Simulation summary

compound, space group, system, method, remark, result
Pb₂HfTaO₆, P4/mmm, -, revPBE, -, electronic DOS in a window of about ±0.2 eV centered on the Fermi energy 0.332 states/eV per atom
Ge₃Si₃N₈, R3, (10-10) in-plane biaxial strain of +1%, PBEsol, -, c-axis length 5.813 angstrom; ρ_calc 4.651 g/cm3; mean nearest-neighbor separation 1.771 angstrom; minimum first-shell coordination distance d_min of N 1.740 angstrom; longest center-to-vertex distance in the N coordination polyhedron 1.869 angstrom; strain perpendicular to the (10-10) plane -0.696 %
CuBr₂, C2/m, (001) in-plane biaxial strain of +0.8%, r²SCAN+D3(BJ), -, longest center-to-vertex distance in the Br coordination polyhedron 2.413 angstrom; strain perpendicular to the (001) plane -0.580 %
La2Ag17, R-3m, on the lattice of La2Zn17, optB88-vdW, -, electronic DOS in a window of about ±0.4 eV centered on the Fermi energy 0.433 states/eV per atom
LiCaHfNbO6, F-43m, -, LDA, -, CBM effective mass 0.47 mₑ
Sn₂Ge₂SeTe₃, Cm, -, LDA, -, CBM effective mass 0.21 mₑ
HgTiPt₂, Fm-3m, -, PBEsol, without LO-TO splitting, ω_max(Γ) 162 cm^-1
rock-salt HfC, Fm-3m, +2.25% shear strain between [001] and [110], PET-MAD-S 1.6 (machine-learned potential), without LO-TO splitting, ω_max(Γ) 419 cm^-1
Sr2SnTiO6, P4/mmm, -, PBE, -, formation energy -2.59 eV/atom
corundum-type Rh₂O₃, -, (0001) in-plane biaxial strain of +3%, PET-OMat-S (machine-learned potential), without LO-TO splitting, ω_max(Γ) 560 cm^-1
Pt3Cd3Ga2, Pm, -, PBE, -, mean first-shell distance at the Cd site 2.923 angstrom
Ga5P2Bi3, Imm2, -, PBE, -, electronic DOS in a window of about ±0.2 eV centered on the Fermi energy 0.080 states/eV per atom